Computed values

compound  case  theory  remark  result
Zn2SnO4 (P4122) with Ti on 6.25% of the Zn sites (1.5×10²¹ cm⁻³)  periodic array of neutral dopants, site beside 6 O, at the undoped r2SCAN lattice, site symmetry 2, no spin-orbit coupling  HSE06 on r2SCAN geometries  this method missed its lab check  computed Δ(E_C − E_V) on doping for the host-like band edges -0.057 eV
Zn2SnO4 (P4122) with Ti on 25% of the Sn sites (3.1×10²¹ cm⁻³)  periodic array of neutral dopants, at the undoped r2SCAN lattice, no spin-orbit coupling  r2SCAN  the same calculation in HSE06 missed its lab check  computed Δ(E_C − E_V) on doping for the host-like band edges 0.331 eV
WS2 (2H polytype, P63/mmc) containing 7.7×10²⁰ Sb atoms per cm³ on 2.08% of its S lattice sites  layered crystal in bulk form, neutral dopant superlattice, r2SCAN+rVV10 cell parameters of the undoped host, SOC excluded  TASK on r2SCAN+rVV10 geometries  the same calculation in HSE06 missed its lab check  computed Δ(E_C − E_V) on doping for the host-like band edges -0.088 eV
crystalline GaSb (F-43m) containing 6.25 Mg_Ga impurities per hundred Ga sites (1.1×10²¹ cm⁻³)  without spin-orbit coupling, r2SCAN+rVV10 cell size and shape kept as before doping, periodically spaced neutral dopants  LAK on r2SCAN geometries  the same calculation in HSE06 missed its lab check  computed Δ(E_C − E_V) on doping for the host-like band edges 0.054 eV
Mg-doped AlAs (F-43m, 3.4×10²⁰ cm⁻³, 1.56% of Al sites substituted)  periodic dopants in the neutral charge state, lattice vectors of the r2SCAN-relaxed undoped host, spin-orbit effects omitted  LAK on r2SCAN geometries  the same calculation in HSE06 missed its lab check  computed Δ(E_C − E_V) on doping for the host-like band edges -0.036 eV
monoclinic β-Ga2O3 (C2/m) with 8.33% of the Ga atoms replaced by Ta (3.2×10²¹ cm⁻³)  neutral dopant in a periodic supercell, site coordinated by 6 O, undoped r2SCAN lattice parameters, C_s site symmetry, without SOC  TASK on r2SCAN geometries  the same calculation in HSE06 missed its lab check; dopant states pin the Fermi level, so the carrier count is an estimate  computed Δ(E_C − E_V) on doping for the host-like band edges 0.138 eV
ZnO in the P63mc structure containing 5.9×10²⁰ lutetium impurities per cubic centimeter on 1.39% of the zinc lattice positions  periodic dopants in the neutral charge state, lattice vectors of the r2SCAN-relaxed undoped host, spin-orbit effects omitted  r2SCAN  the same calculation in HSE06 missed its lab check  computed Δ(E_C − E_V) on doping for the host-like band edges 0.016 eV
Zn2SnO4 (P4122) with 12.5% of the Zn sites occupied by In (3.1×10²¹ cm⁻³)  charge-neutral periodic doping, site bonded to 4 oxygen atoms, cell fixed to the undoped r2SCAN lattice, dopant site symmetry 2, no spin-orbit interaction  TASK on r2SCAN geometries  the same calculation in HSE06 missed its lab check; another form is close in energy, and other methods may prefer it  computed Δ(E_C − E_V) on doping for the host-like band edges -0.383 eV
crystalline AlAs (F-43m) containing 6.25 Zn_Al impurities per hundred Al sites (1.4×10²¹ cm⁻³)  periodic dopants in the neutral charge state, lattice vectors of the r2SCAN-relaxed undoped host, spin-orbit effects omitted  LAK on r2SCAN geometries  the same calculation in HSE06 missed its lab check  computed Δ(E_C − E_V) on doping for the host-like band edges -0.069 eV
diamond:As (Fd-3m host, 1.56% As occupancy of the C sites, 2.8×10²¹ dopants per cm³)  periodic dopants in the neutral charge state, lattice vectors of the r2SCAN-relaxed undoped host, spin-orbit effects omitted  HSE06 on r2SCAN geometries  this method missed its lab check  computed Δ(E_C − E_V) on doping for the host-like band edges -0.285 eV
crystalline AlAs (F-43m) containing 6.25 Si_As impurities per hundred As sites (1.4×10²¹ cm⁻³)  periodic dopants in the neutral charge state, lattice vectors of the r2SCAN-relaxed undoped host, spin-orbit effects omitted  LAK on r2SCAN geometries  the same calculation in HSE06 missed its lab check  computed Δ(E_C − E_V) on doping for the host-like band edges -0.180 eV
CdTe (F-43m) with Li on 1.56% of the Cd sites (2.3×10²⁰ cm⁻³)  periodic array of neutral dopants, at the undoped r2SCAN+rVV10 lattice, no spin-orbit coupling  LAK on r2SCAN geometries  the same calculation in HSE06 missed its lab check  computed Δ(E_C − E_V) on doping for the host-like band edges 0.022 eV
MgZnO2(Pmc21):Hf_Mg 6.25%, 1.3×10²¹ cm⁻³  ordered alloy supercell, periodic charge-neutral doping, pristine r2SCAN lattice constants, SOC not included  TASK on r2SCAN geometries  the same calculation in HSE06 missed its lab check  computed Δ(E_C − E_V) on doping for the host-like band edges -0.208 eV
α-Ga2O3:Ge (R-3c) with Ge_Ga on 3.12% of Ga sites, 1.3×10²¹ cm⁻³  periodic dopants in the neutral charge state, lattice vectors of the r2SCAN-relaxed undoped host, spin-orbit effects omitted  HSE06 on r2SCAN geometries  this method missed its lab check  computed Δ(E_C − E_V) on doping for the host-like band edges -0.220 eV
α-Ga2O3:Sn (R-3c) with Sn_Ga on 6.25% of Ga sites, 2.6×10²¹ cm⁻³  periodic dopants in the neutral charge state, lattice vectors of the r2SCAN-relaxed undoped host, spin-orbit effects omitted  LAK on r2SCAN geometries  the same calculation in HSE06 missed its lab check  computed Δ(E_C − E_V) on doping for the host-like band edges -0.116 eV
InGaZnO4 (R3m) with V on 11.1% of the In sites (1.4×10²¹ cm⁻³)  crystal with Ga and Zn in separate layers, periodic array of neutral dopants, at the undoped r2SCAN lattice, site symmetry m, no spin-orbit coupling  HSE06 on r2SCAN geometries  not checked against measurements; another form is close in energy, and other methods may prefer it; the relaxation didn't fully converge; other states lie between the host-like edges  computed Δ(E_C − E_V) on doping for the host-like band edges 0.101 eV; computed occupied–unoccupied gap of the doped cell on the sampled k-grid 1.963 eV